CdAg6Al in P-6m2, no. 187 by LDA (remark: doubtful: it includes the strain energy of another functional's geometry) -> E_f -0.06 eV atom⁻¹
Au2Cu3In in P-62m, no. 189 by HSE06 (remark: doubtful: it includes the strain energy of another functional's geometry) -> E_f -0.05 eV atom⁻¹